Calculated properties

formula  symmetry  functional  σ_abs/V for a small spherical nanoparticle in water at λ = 400–700 nm [μm²/μm³]  σ_abs/V for a small spherical nanoparticle in water at λ = 700–1350 nm [μm²/μm³]
BaCaGa2  Cmcm  r2SCAN  23  8.0
Th4Sb2AsP  P2/m  r2SCAN+rVV10  12  12